## Ga2MgS3Se (P1, No. 1)
r2SCAN results
lowest zone-center optical phonon frequency (negative if imaginary): 98.91 cm-1
mean high-frequency relative permittivity: 5.071
long-wavelength index of refraction (isotropic average): 2.252

## Mo2TaW5 (I4/mmm, No. 139)
EAM (force field) results
lowest zone-center optical phonon frequency (negative if imaginary): 118.6 cm-1

## cobalt diboride (P6_3/mmc, No. 194), using the RuB2 cell parameters
PET-MAD-S 1.6 (machine-learned potential) results
lowest zone-center optical phonon frequency (negative if imaginary): 75.38 cm-1

## C4MoV3 (Pmm2, No. 25)
PET-OMat-S (machine-learned potential) results
lowest zone-center optical phonon frequency (negative if imaginary): 109.8 cm-1

## SSb2SeTe (P2_1/m, No. 11)
LDA results
lowest zone-center optical phonon frequency (negative if imaginary): 51.99 cm-1

## C4CaCdN4S4 (C2, No. 5)
PET-OMAD-S (machine-learned potential) results
lowest zone-center optical phonon frequency (negative if imaginary): 58.29 cm-1

## hexagonal tungsten mononitride (P-6m2, No. 187)
HISS results
lowest zone-center optical phonon frequency (negative if imaginary): 508.7 cm-1

## Hg5Se2Te3 (I-4m2)
PET-OMAD-S (machine-learned potential) results
lowest zone-center optical phonon frequency (negative if imaginary): 12.41 cm-1

## Al3PtTi2 (Cmmm, No. 65)
EAM (force field) results
remark: doubtful: it relaxed to a cell whose proportions differ from the given one's by over 8%
lowest zone-center optical phonon frequency (negative if imaginary): 81.84 cm-1

## HfS3Se5V3 (P3m1, No. 156), using the HfSn3S3Se5 cell parameters
rVV10 results
lowest zone-center optical phonon frequency (negative if imaginary): -148.3 cm-1

## ZnHg3Se2Te2 (Cmm2)
Stillinger-Weber (force field) results
lowest zone-center optical phonon frequency (negative if imaginary): 51.75 cm-1

## Ta3W2 (I4/mmm, No. 139)
PBEsol results
lowest zone-center optical phonon frequency (negative if imaginary): 79.13 cm-1

## AuFRaSe (P4/nmm, No. 129)
PET-MAD-S 1.6 (machine-learned potential) results
lowest zone-center optical phonon frequency (negative if imaginary): -54.00 cm-1

## AlAs2Ga4Sb3 (Imm2, No. 44)
SevenNet-0 (machine-learned potential) results
lowest zone-center optical phonon frequency (negative if imaginary): 47.29 cm-1

## S3SeVZr (P3m1, No. 156)
r²SCAN+rVV10 results
lowest zone-center optical phonon frequency (negative if imaginary): -73.70 cm-1

## Co2Ge2Zn (P-3m1, No. 164)
HSE06 results
lowest zone-center optical phonon frequency (negative if imaginary): 140.7 cm-1

## tetragonal copper nitroprusside (C5CuFeN6O), +2.4% isotropic strain within the (001) plane
HSE06 results
lowest zone-center optical phonon frequency (negative if imaginary): 44.56 cm-1

## Cd4Co (I4/m, No. 87), +1.5% isotropic strain within the (001) plane
PBEsol results
lowest zone-center optical phonon frequency (negative if imaginary): 46.46 cm-1

## In2Ir2MgY (P-3m1, No. 164)
SevenNet-0 (machine-learned potential) results
remark: doubtful: it relaxed to a cell whose proportions differ from the given one's by over 8%
lowest zone-center optical phonon frequency (negative if imaginary): 49.82 cm-1

## NSi2Sr6 (Fm-3m, No. 225)
PET-OMAD-S (machine-learned potential) results
lowest zone-center optical phonon frequency (negative if imaginary): -50.35 cm-1

## BiFO3S (P2_1/m, No. 11)
SevenNet-l3i5 (machine-learned potential) results
lowest zone-center optical phonon frequency (negative if imaginary): 35.78 cm-1

## Au3PdTi2 (P4mm, No. 99)
r2SCAN results
lowest zone-center optical phonon frequency (negative if imaginary): 58.63 cm-1

## Al2CuZr (P4/mmm, No. 123)
PBEsol results
lowest zone-center optical phonon frequency (negative if imaginary): 115.2 cm-1
ρ_ab (phonon-limited, 300 K): 16.73 micro-ohm cm
phonon-limited electrical resistivity ρ_c at 300 K: 11.57 micro-ohm cm
electron-phonon coupling strength λ: 0.262
average distance an electron travels between collisions at 300 K: 10.93 nm

## AgAl2V (P4/mmm, No. 123)
HSE06 results
lowest zone-center optical phonon frequency (negative if imaginary): 80.56 cm-1